Compound; Symmetry; Case; Theory; Remark; Lowest zone-center optical phonon frequency (negative if imaginary) [cm-1]
orthorhombic MnFeInGa; Pmmm; -3% (010) biaxial strain; PBEsol; doubtful: it relaxed to a cell whose proportions differ from the given one's by over 8%; 106.9